1. Pd2Si (dipalladium silicide) in P-62m, vacancy-assisted Au migration, substituting for Pd, as a complex with a vacant Pd site: DFT (r2SCAN) (remark: this method missed its lab check) activation energy of diffusion at a fixed vacancy concentration 0.99 eV
2. Ru2Al3 in I4/mmm, Co migration by the vacancy mechanism, on Ru's site, paired with a vacancy of Ru: RPBE on r²SCAN geometries (remark: the same calculation in r2SCAN missed its lab check; an upper bound) activation energy of diffusion at a fixed vacancy concentration 2.87 eV
3. TiRu in Pm-3m, vacancy-assisted Nb migration, substituting for Ru, as a complex with a vacant Ru site: DFT (r2SCAN) (remark: this method missed its lab check; a structure wasn't relaxed in its final electronic state; an upper bound) activation energy of diffusion at a fixed vacancy concentration 4.16 eV